Calculated properties

Crystal  Symmetry  Case  Method  Surface energy [J/m2]
AgCuO<sub>2</sub>(010) surface  P2<sub>1</sub>/c  thickness t = 6.5 Å  r2SCAN  1.40